1. baddeleyite-type hafnium oxide, Hf-site W paired with O-site S: DFT-HSE06 (remark: some electrons of S_O–W_Hf(-3) may be the host's own; a level of S_O–W_Hf may be missing) metastable transition level ε(3-/2-) measured from the VBM 5.31 eV, metastable transition level ε(3-/2-) measured down from the CBM 0.38 eV